Calculated properties

r2SCAN+rVV10 gives a gain peak (mostly the antisymmetric C-H stretch of CH3 bonded to C) in the infrared difference spectrum (after less before, reacting groups only, field normal to the surface, 20 cm-1 line width) of the step Si-H* + Si(nPr)Cl3 → Si-Si(nPr)Cl2* + HCl on (2×1)-reconstructed Si(100) surface with each dimer atom capped by a single H (in-plane cell area of 1.2 nm²) (remark: the product may have lower forms) a harm. freq. of 3086 cm-1. HSE06 at r2SCAN's lattice predicts that an interstitial H atom in c-In2O3 (charge +1, C1 symmetry, local vibrational mode: the 3rd highest of 4, a bend or wag of H across its bond to O) has a harm. freq. of 911 cm-1. PBEsol predicts that the band of the rock of NH2 bonded to Si (2 modes per cell) at the reacting site before the step N-H* + SiMe3Cl → N-SiMe2Cl* + CH4 on β-Si3N4(0001) with 6.0 NH2 and 6.0 NH per nm² (1.5 nm² cell) (remark: such values missed their lab check in r2SCAN+rVV10; less sure, as it couples to atoms that were held) has an intensity-weighted mean harmonic frequency of 872 cm-1. RPBE at r2SCAN's lattice predicts that N substituting for O neighboring C substituting for Si in quartz (SiO2) (P3_221, no. 154) (charge 0, C1 symmetry, local vibrational mode: the 3rd highest of 4, in a phonon gap) (remark: its lab check passed, but had no case like this; may lie within the host's longitudinal optical band) has a harm. freq. of 859 cm-1. HSE06 at r2SCAN's lattice gives an interstitial H atom neighboring Sc substituting for Al in w-AlN (charge +1, Cs symmetry, local vibrational mode: the highest of 3, mainly a stretch of N-H) a harm. freq. of 3305 cm-1. rev-vdW-DF2 gives the band of the bend of OH bonded to two Ta (the lower in wavenumber of 2 such; one mode per cell) on amorphous Ta2O5 surface model (OH coverage = 4.7 nm⁻²) (in-plane cell area of 1.3 nm²) (remark: such values missed their lab check in r2SCAN+rVV10; one small patch, and a learned potential made the glass) a harm. freq. of 789 cm-1. PBEsol gives the band of the O-H stretch of weakly hydrogen-bonded OH bonded to two Zr (one mode per cell) at the reacting site after the step O-H* + HfCl4 → O-HfCl3* + HCl on hydroxyl-covered monoclinic ZrO2(-111) with 4.5 bridged OH groups per nm² (in-plane cell area of 1.3 nm²) (remark: such values missed their lab check in r2SCAN+rVV10; the product may have lower forms) a harm. freq. of 3483 cm-1. HSE06 at r2SCAN's lattice predicts that an interstitial H atom neighboring P substituting for Si in 4H-SiC (4H polytype, charge 0, Cs symmetry, local vibrational mode: the 3rd highest of 5) has a harm. freq. of 1386 cm-1. PBEsol at r2SCAN's lattice predicts that N on Se's site next to interstitial H in zinc-blende ZnSe (F-43m) (charge 0, C3v symmetry, local vibrational mode: the 2nd highest of 4, a bend or wag of H across its bond to N, 2-fold degenerate) has a harmonic mode frequency ω (64-site supercell, Brillouin zone sampled at one point) of 815 cm-1. HSE06 at r2SCAN's lattice gives C on Al's site next to C on O's site in alpha-Al2O3 (R-3c) (charge +3, C1 symmetry, local vibrational mode: the highest of 4, shared by the defect's C and C) (remark: its lab check passed, but had no case like this; the structure may be metastable in r2SCAN) a harm. freq. of 1336 cm-1. PBEsol gives the band of the bend of OH bonded to two Hf (the lower in wavenumber of 2 such; one mode per cell) at the reacting site before the step Mo(CO)6 → Mo(CO)5* + CO on hydroxylated m-HfO2(-111) surface (OH coverage: 2.3 nm⁻² terminal, 2.3 nm⁻² bridging) (in-plane cell area of 1.3 nm²) (remark: such values missed their lab check in r2SCAN+rVV10) a harm. freq. of 1022 cm-1. PBEsol at r2SCAN's lattice predicts that Zr substituting for Ga neighboring C substituting for O in β-Ga2O3 (charge -1, at a 6-fold site of Ga and a 4-fold site of O, C1 symmetry, local vibrational mode: the only one, mainly a stretch of Ga-C) (remark: its lab check passed, but had no case like this) has a harm. freq. of 905 cm-1.